First-principles data

compound & space group & system & theory & remark & distance from the Sr atom to its nearest neighbour, S (charge 0) [Å] & displacement of the Sr atom from the lattice site (charge 0) [Å] \\
\hline
wurtzite cadmium sulfide & No. 186 & Sr_Cd center & DD-RSH-CAM & this charge state isn't settled & 2.76 & 0.11 \\